DFT results

Task: estimate the DFT (r2SCAN) result for an interface-adjacent O vacancy for o-HfO2(100) on a-SiO2 (interface 2 + 0.3 Å into o-HfO2, 2 hafnium + 1 silicon neighbours) (remark: one site in one model; the same calculation in HSE06 missed its lab check).
Answer: U_eff = E(q+1) + E(q−1) − 2E(q) at q = -1 0.37 eV

Q: What does DD-PBE0 on HSE06 geometries give for a complex of a magnesium dopant on a silicon site and the lithium interstitial in alpha-quartz SiO2 in P3221 (charge +1, spin 1, about C2 symmetry, nucleus: Mg with 4 O at 1.87 to 1.96 Å and 1 Li at 2.58 Å, part of the defect, 1.96 Å from the atom with the most spin) (remark: the ground state is unsure; the isotropic part lacks core polarization)?
A: The A_iso(²⁵Mg) is 3.50 MHz and the axial component b of the ²⁵Mg hyperfine tensor (A∥ = A_iso + 2b) is -0.12 MHz.

Task: estimate the HSE06 ΔSCF result for a C atom (bonded to 1 H at 1.09 Å and 3 Si at 1.88 Å; bonded to the added H; 4.0 Å into the 4H-SiC from the interface) at interstitial H (charge +1; 2.9 Å into the 4H-SiC from the interface) in a stack of SiO2 layer on the 4H-SiC(1-100) surface (remark: atoms' shifts narrowly missed their lab check; one small model of the interface).
Answer: C 1s binding energy shift with respect to the average in the interior of defect-free 4H-SiC 0.98 eV

Task: estimate the PBEsol on HSE06 geometries result for a complex of the oxygen vacancy and the oxygen vacancy in argutite (GeO2) (charge +1, spin 1/2, about C2h symmetry, nucleus: O with 3 Ge at 1.85 to 1.95 Å, 3.42 Å from the atom with the most spin, mean of 4 alike).
Answer: isotropic hyperfine interaction with the oxygen-17 nucleus -3.31 MHz, electron–nuclear dipolar coupling constant T for ¹⁷O (A∥ = A_iso + 2T) -0.47 MHz, quadrupolar coupling constant χ of oxygen-17 7.22 MHz and N↑ − N↓ in the atom's Voronoi cell 0.003 electrons